zinc rhodium copper silicide ZnRhCuSi (F-43m, no. 216); HSE06; E_form: -0.23 eV per atom
HfNbZnIn (P4mm); SCAN; theoretical band-gap energy: 0.00 eV
magnesium copper aluminum selenide Mg₂CuAlSe₄ (I-42m, no. 121), under biaxial strain of +1.5% in the (100) plane; HSE06 (remark: without LO-TO splitting); ω_max(Γ): 352 cm^-1
AlGa₃PAs₃ (Pmm2, no. 25), under biaxial strain of +1.5% in the (001) plane; optB86b-vdW; strain energy per atom: 3.497 meV/atom; half-trace of the in-plane stress tensor (compression negative): 1.624 GPa
ZrHgCu₂Se₂Te₂ (Fmm2, no. 42), +2% equibiaxial strain in (100), other strain components zero; r2SCAN; strain energy per atom: 8.055 meV/atom; half-trace of the in-plane stress tensor (compression negative): 2.260 GPa
Ba2Ag2S2Se (C2/m), -1.5% biaxial strain in the (001) plane; HSE06; theoretical lowest direct bandgap: 2.017 eV; strain energy per atom: 3.653 meV/atom; half-trace of the in-plane stress tensor (compression negative): -1.361 GPa
titanium niobium carbide TiNb₃C₂ (P3m1, no. 156); PBEsol+DMFT; theoretical band-gap energy: 0.00 eV
Cd2Zn3Se3Te2 (R3m), +0.5% biaxial strain in the (11-20) plane; r2SCAN; mean atomic volume: 27.6 Å^3/atom
lanthanum silver nitride LaAgN (P4/nmm, no. 129); PET-MAD-S 1.6 (machine-learned potential); elastic stiffness c44: 40.16 GPa; Poisson's ratio from the Hill-averaged bulk and shear moduli: 0.269; polycrystalline longitudinal sound velocity: 4.459 km s⁻¹; aggregate shear-wave velocity VS: 2.508 km s⁻¹; elastic Debye temperature θD: 314.4 K
β-MoO₃; LDA (remark: doubtful: it includes the strain energy of another functional's geometry); E_form: -2.30 eV per atom [expt.: MoO3 (orthorhombic, Pnma): formation enthalpy = -745 kJ/mol (298 K)]
rhenium iron boride ReFeB₂ (Amm2, no. 38); HSE06 (remark: doubtful); E_form: -0.18 eV per atom
scandium indium aluminum nitride ScInAl₂N₄ (Cm, no. 8); PBEsol; mean atomic volume: 10.2 Å^3/atom
gadolinium zirconium oxide Gd₃ZrO (P-4m2, no. 115), uniaxial strain ε = -3% along [001]; LDA+U; DOS within ~0.4 eV of EF: 0.920 states/eV per atom; maximum site-projected spin moment: 6.986 μB
hexagonal close-packed Ir; WC (remark: doubtful: it includes the strain energy of another functional's geometry); total energy with respect to the face-centered cubic phase: 81.70 meV/atom
Sb₃Se₂ (R-3m, no. 166); r2SCAN; mean atomic volume: 28.5 Å^3/atom
CdLi₂SiSe₄ (I-4, no. 82), uniaxial strain ε = -1.6% along [100]; PBEsol (remark: without LO-TO splitting); ω_max(Γ): 408 cm^-1
Mg-La-In compound Mg₂La₃In (P4/mmm, no. 123); PBEsol; c-axis resistivity scaling figure of merit (ρ0λ): 16.84 10⁻¹⁶ Ω m²; Poisson's ratio from the Hill-averaged bulk and shear moduli: 0.284; polycrystalline longitudinal sound velocity: 3.493 km s⁻¹; aggregate shear-wave velocity VS: 1.917 km s⁻¹; elastic Debye temperature θD: 205.2 K
Ga₉NAs₈ (P31m, no. 157), under biaxial strain of +1.6% in the (10-10) plane; r2SCAN (remark: doubtful: differences from other cells or methods may come from unequal k-meshes, smearings or other settings; without LO-TO splitting); ω_max(Γ): 456 cm^-1
YLaCN₂O₂ (P3m1, no. 156), at a pressure of 10 GPa; HSE06; volumetric change: -7.126 %
Sr-Nb-Au compound SrNb₂Au₂ (I4/mmm, no. 139); HSE06 (remark: without LO-TO splitting); ω_max(Γ): 174 cm^-1
yttrium boride YB (R-3m, no. 166); OFR2; mean atomic volume: 16.9 Å^3/atom
La-Lu-Y-Bi compound La₂LuY₃Bi₆ (C2/m, no. 12); r2SCAN; density ρ: 8.255 g/cm3; average nearest-neighbor distance ⟨dNN⟩: 3.179 angstrom; lattice parameter a: 7.863 angstrom; unit cell dimension b: 13.62 angstrom; unit cell dimension c: 7.867 angstrom; interaxial angle β in the conventional cell: 109.5 degrees
vanadium iron zinc nitride VFe₂ZnN (P4/mmm, no. 123); MACE-MPA-0 (machine-learned potential) (remark: not the ground state); elastic stiffness c44: 50.04 GPa; Poisson's ratio from the Hill-averaged bulk and shear moduli: 0.318; polycrystalline longitudinal sound velocity: 6.293 km s⁻¹; aggregate shear-wave velocity VS: 3.253 km s⁻¹; elastic Debye temperature θD: 484.2 K
cadmium silver vanadium sulfide CdAg₂VS₄ (I-4, no. 82); AM05; DOS within ~0.2 eV of EF: 0.373 states/eV per atom; spin polarization P close to the Fermi level: 98.64 %; maximum site-projected spin moment: 1.005 μB